DFT results

zinc-blende gallium(III) antimonide (space group F-43m, no. 216), Ga-site vacancy neighboring Be substituting for Ga by HSE06 (remark: Be_Ga–v_Ga can rearrange into a lower defect; shallow levels aren't counted) => lowest stable charge state -3 e
rhombohedral perovskite lanthanum aluminium oxide, Mg substituting for Al neighboring Mg substituting for Al by HSE06 (remark: a level of Mg_Al–Mg_Al may be missing; shallow levels aren't counted) => lowest stable charge state -2 e
cubic C (carbon) (space group Fd-3m, no. 227), P substitutional neighboring a P substitutional by HSE06 (remark: P_C–P_C(-1) is lower with its parts further apart; shallow levels aren't counted) => lowest stable charge state -1 e